DFT results

formula & space group & system & theory & remark & result \\
\hline
Y$_{2}$WO$_{6}$ & P4$_{2}$/mnm, #136 & $\mathrm{Ca_{Y}}$ center, 1 in 8 & MS-PBEl & doubtful: it includes the strain energy of another functional's geometry & substitutional energy 3.67 eV \\
YRhGe & Pnma, #62 & neutral $\mathrm{v_{Ge}}$ center, 24-atom cell & SOGGA11 & - & DOS near E$_{F}$ (about ±0.4 eV) 0.570 states/eV per atom \\
Pd3Ni3GeSi2 & P31m & Co substituting for Si, 1 in 6 & DFT-PBEsol & - & DOS near E$_{F}$ (about ±0.4 eV) 0.474 states/eV per atom; spin polarization near the Fermi level -27.65 %; net spin magnetisation per cell 3.14 Bohr magnetons; maximum local spin moment 1.984 Bohr magnetons \\
La$_{4}$CoBi$_{2}$(100) & I4/mmm, #139 & 9.9 Å film & DFT-HSE06 & - & work function Φ 2.85 eV \\
Si$_{4}$CGe$_{3}$ & Pmm2, #25 & $\mathrm{Sn_{C}}$ center, 1 in 4 & DFT-r2SCAN & - & unit-cell parameter a 3.774 Å; length of lattice vector b 7.576 Å; lattice constant c 5.328 Å; average nearest-neighbor distance at the 4-coordinate dopant site 2.550 Å; change in cell volume per atom 5.712 % \\
Fr2TlRhF6 & Fm-3m & (110) surface, 9.8 Å film & TM & - & electron affinity 3.08 eV \\
Ir$_{12}$CoNi$_{2}$ & I4/m, #87 & - & DFT-r2SCAN & - & crystallographic density D$_{x}$ 20.09 g cm⁻³; average nearest-neighbor distance ⟨d$_{NN}$⟩ 2.664 Å; unit-cell parameter a 6.001 Å; lattice constant c 11.40 Å; average distance between Ni and its 12 nearest neighbours 2.681 Å; average distance between Co and its 12 nearest neighbours 2.678 Å \\
CrIr$_{5}$(110) & Amm2, #38 & 6.9 Å film & DFT-PBEsol & - & DOS near E$_{F}$ (about ±0.2 eV) 1.130 states/eV per atom; spin polarization near the Fermi level -0.25 %; maximum local spin moment 1.796 Bohr magnetons \\
Pb4SnTe5 & Immm & (100) surface, 9.1 Å film & DFT-r2SCAN & - & electron affinity 3.73 eV \\
AgSnCl$_{3}$ & R$\bar{3}$, #148 & - & DFT-PBEsol & - & minimum optical phonon frequency ω$_{min}$ at the Γ point (imaginary modes negative) 36.84 1/cm \\
Mg2MnI3Br3 & P1 & - & DFT-PBEsol & - & maximum local spin moment 4.335 Bohr magnetons \\
YPd$_{2}$Au$_{8}$ & C2/m, #12 & - & DFT-PBEsol & - & average volume per atom 17.2 Å³/atom \\